DFT results

At the transition-state theory on r²SCAN+rVV10 level, tricarbonyl(trimethylenemethane)ruthenium adsorbed on a full inhibitor layer of butanal (bound by butanal → C4H8O*; 0.9 per nm²) on NH2/NH-terminated amorphous Si3N4 (4.3 NH2/nm², 4.3 NH/nm²) (A = 1.16 nm², P = 10 Pa) (remark: not checked against measurements; one patch of a glass that a learned potential made; the slab has a lower form; with estimated vibrations) shows a log10 θ_mol,eq (fractional, non-reactive) at 250 °C of -7.2.

At the transition-state theory on optB88-vdW//r²SCAN+rVV10 level, bis(tert-butylimido)bis(dimethylamido)molybdenum adsorbed on bare C54-TiSi2(001) (1.57 nm² cell, gas at 10 Pa) (remark: not checked against measurements; includes a rearrangement of the surface; the adsorbed molecule has a nearly broken bond; the slab has a lower form) shows a log10 θ_mol,eq (fractional, non-reactive) at 250 °C of 0.0.

According to transition-state theory on r²SCAN+rVV10, (dimethylamino)trimethylsilane adsorbed on clean Ru(0001) (A = 1.01 nm², P = 10 Pa) has a log10 θ_mol,eq (fractional, non-reactive) at 250 °C of -0.8.

At the transition-state theory on r²SCAN+rVV10 level, bis(diethylamino)silane adsorbed on methyl-terminated amorphous SiO2 with residual OH (2.8 Si-CH3 and 1.4 OH per nm²), a model of SiOCH (A = 1.45 nm², P = 10 Pa) (remark: not checked against measurements; one patch of a glass that a learned potential made; the slab may have a lower form) shows a log10 θ_mol,eq (fractional, non-reactive) at 250 °C of -6.3.

According to transition-state theory on optB88-vdW//r²SCAN+rVV10, tetrakis(ethylmethylamido)hafnium adsorbed on a full inhibitor layer of butylphosphonic acid (bound by BuPO3H2 → PC4H10O3* + ½ H2; 5.4 per nm²), less one molecule per cell, on clean Cu(111) (A = 1.48 nm², P = 10 Pa) (remark: not checked against measurements; the reference layer relaxed to a lower form; with estimated vibrations) has a log10 θ_mol,eq (fractional, non-reactive) at 250 °C of -9.2.

At the transition-state theory on optB88-vdW//r²SCAN+rVV10 level, tetrakis(dimethylamido)hafnium adsorbed on a full inhibitor layer of butanethiol (bound by BuSH → C4H9S* + ½ H2; 5.4 per nm²), less one molecule per cell, on clean Pt(111) (A = 1.67 nm², P = 10 Pa) (remark: not checked against measurements; with estimated vibrations) shows a log10 θ_mol,eq (fractional, non-reactive) at 250 °C of -4.8.

At the transition-state theory on r²SCAN+rVV10 level, pyridine adsorbed on bare TiN(100) surface (A = 1.16 nm², P = 10 Pa) (remark: not checked against measurements) shows a log10 θ_mol,eq (fractional, non-reactive) at 250 °C of -1.2.

At the transition-state theory on r²SCAN+rVV10 level, tetrakis(dimethylamido)hafnium adsorbed on a full inhibitor layer of acetic acid (bound by AcOH + OH* → C2H3O2* + H2O; 5.7 per nm²), less one molecule per cell, on wurtzite CoO(0001) with 5.7 bridging OH per nm² (a model of cobalt's native oxide) (1.40 nm² cell, gas at 10 Pa) (remark: not checked against measurements; with estimated vibrations) shows a log10 θ_mol,eq (fractional, non-reactive) at 250 °C of -8.1.

At the transition-state theory on rev-vdW-DF2//r²SCAN+rVV10 level, bis(cyclopentadienyl)dimethylhafnium adsorbed on a full inhibitor layer of acetic acid (bound by AcOH → C2H3O2* + ½ H2; 7.4 per nm²) on clean W(110) (A = 1.48 nm², P = 10 Pa) (remark: not checked against measurements; with estimated vibrations) shows a log10 θ_mol,eq (fractional, non-reactive) at 250 °C of -10.9.

At the transition-state theory on HSE06-D3(BJ)//r²SCAN+rVV10 level, (cyclopentadienyl)tris(dimethylamido)hafnium adsorbed on a full inhibitor layer of ethanethiol (bound by EtSH + OH* → C2H5S* + H2O; 3.3 per nm²) on amorphous HfO2 film surface with an areal OH density of 6.7/nm² (A = 1.19 nm², P = 10 Pa) (remark: not checked against measurements; one patch of a glass that a learned potential made; with estimated vibrations) shows a log10 θ_mol,eq (fractional, non-reactive) at 250 °C of -6.4.

At the transition-state theory on optB88-vdW//r²SCAN+rVV10 level, Mo(CO)6 adsorbed on a full inhibitor layer of CF3COOH (bound by CF3COOH + OH* → C2O2F3* + H2O; 3.6 per nm²) on amorphous Al2O3 film surface with an areal OH density of 7.2/nm² (A = 1.11 nm², P = 10 Pa) (remark: not checked against measurements; one patch of a glass that a learned potential made; the slab has a lower form; with estimated vibrations) shows a log10 θ_mol,eq (fractional, non-reactive) at 250 °C of -5.7.

According to transition-state theory on r²SCAN+rVV10, Mo(CO)6 adsorbed on a full inhibitor layer of benzenethiol (bound by PhSH → C6H5* + S* + ½ H2; 2.0 per nm²), less one molecule per cell, on clean Mo(110) (A = 1.54 nm², P = 10 Pa) (remark: not checked against measurements; the adsorbed molecule has taken so much charge that it has all but reacted; with estimated vibrations) has a log10 θ_mol,eq (fractional, non-reactive) at 250 °C of 0.0.

At the transition-state theory on optB88-vdW//r²SCAN+rVV10 level, (dimethylamino)trimethylsilane adsorbed on Si0.5Ge0.5(100), with OH on each dimer's Si and H on its Ge, on alternate sides of the row (1.22 nm² cell, gas at 10 Pa) (remark: not checked against measurements; one random arrangement of the alloy) shows a log10 θ_mol,eq (fractional, non-reactive) at 250 °C of -5.1.

At the transition-state theory on r²SCAN+rVV10 level, bis(cyclopentadienyl)cobalt adsorbed on a full inhibitor layer of bis(dimethylamino)dimethylsilane (bound by SiMe2(NMe2)2 → SiC6H17N2* + ½ H2; 0.7 per nm²) on clean Co(0001) (A = 1.47 nm², P = 10 Pa) (remark: not checked against measurements; with estimated vibrations) shows a log10 θ_mol,eq (fractional, non-reactive) at 250 °C of -3.5.

According to transition-state theory on ωB97M-V//r²SCAN+rVV10, tricarbonyl(trimethylenemethane)ruthenium adsorbed on a full inhibitor layer of trimethoxy(propyl)silane (bound by Si(nPr)(OMe)3 + H* → SiC5H13O2* + CH4O; 2.3 per nm²), less one molecule per cell, on monoclinic ZrO2(-111), hydroxylated (4.5 bridging OH per nm²) (A = 1.33 nm², P = 10 Pa) (remark: not checked against measurements; with estimated vibrations) has a log10 θ_mol,eq (fractional, non-reactive) at 250 °C of -1.5.